monoclinic B23PdSi8 [Cm, #8] was studied in r²SCAN, where its lattice parameter along the a axis equals 14.19 angstrom, its unit-cell parameter b equals 8.406 angstrom and its cell parameter along the c axis equals 6.219 angstrom.
Within GGA-PBEsol, a Ca substitutional on Y (CaY) (5-fold site) in orthorhombic Y5Co2Si (yttrium cobalt silicide) [Fmmm, #69] (1 in 20) is found to have a lattice parameter along the a axis of 10.28 angstrom, a unit-cell parameter b of 10.36 angstrom, a cell parameter along the c axis of 13.34 angstrom, an average of the 5 shortest interatomic distances from the doping site of 3.026 angstrom and a per-atom volume change ΔV/V_0 of 0.741 %.